{"formula": "monoclinic Hg4Se2STe", "sg": "Pm, no. 6", "xc": "PET-OMat-S (machine-learned potential)", "formation energy per atom [eV/atom]": -0.15}
{"formula": "tetragonal Zn2SSe", "sg": "I-42d, no. 122", "case": "under biaxial strain of +1% in the (110) plane, other dimensions fixed", "xc": "HSE06", "theoretical energy gap [eV]": 2.66}
{"formula": "tetragonal TaIn2", "sg": "P4/mmm, no. 123", "xc": "rev-vdW-DF2", "DOS within ~0.4 eV of EF [states/eV per atom]": 0.409}
{"formula": "trigonal NaRhS2", "sg": "P-3m1, no. 164", "xc": "PET-OMat-S (machine-learned potential)", "mean atomic volume [Å³ per atom]": 18.2}
{"formula": "B3P2Sb", "sg": "P3m1", "case": "-1.5% biaxial strain in the (0001) plane", "xc": "PET-OMat-S (machine-learned potential)", "strain energy Es [meV/atom]": 6.394, "mean in-plane stress (negative in compression) [GPa]": -5.022}
{"formula": "rock-salt InN", "sg": "Fm-3m", "measured": "InN (P63mc): Debye temperature 660 K (298 K)", "xc": "r2SCAN", "isotropic Poisson ratio (VRH)": 0.254, "speed of sound (longitudinal, polycrystalline) [km s⁻¹]": 6.269, "polycrystalline transverse sound velocity [km s⁻¹]": 3.599, "Debye temperature ΘD from the average sound velocity [K]": 510.6}
{"formula": "hexagonal SrLiSb", "sg": "P-6m2, no. 187", "xc": "AM05", "remark": "doubtful: the gap is so narrow that the bands may be inverted", "reciprocal of the direction-averaged inverse hole effective mass [m0]": 0.395}
{"formula": "cubic MnGa4", "sg": "Im-3m, no. 229", "case": "P = 2 GPa", "xc": "HSE06", "magnetic moment [μB per atom]": 0.00}
{"formula": "Ti2Sn", "sg": "P63/mmc", "case": "at 12 GPa", "xc": "r2SCAN", "relative change in volume ΔV/V0 [%]": -7.904}
{"formula": "tetragonal TaCu", "sg": "P4/nmm, no. 129", "xc": "MS-PBEl", "formation energy per atom [eV/atom]": 0.14}
{"formula": "IrCu5", "sg": "R32", "xc": "PET-OMAD-S (machine-learned potential)", "elastic constant C44 [GPa]": 45.75, "isotropic Poisson ratio (VRH)": 0.362, "speed of sound (longitudinal, polycrystalline) [km s⁻¹]": 4.666, "polycrystalline transverse sound velocity [km s⁻¹]": 2.169, "Debye temperature ΘD from the average sound velocity [K]": 318.4}
{"formula": "tetragonal TiCrN2", "sg": "P4/mmm, no. 123", "xc": "LDA", "remark": "doubtful: the cell and its end members may not have kept one structure", "mixing energy relative to TiN and CrN in the Fm-3m structure [meV/atom]": 0.744}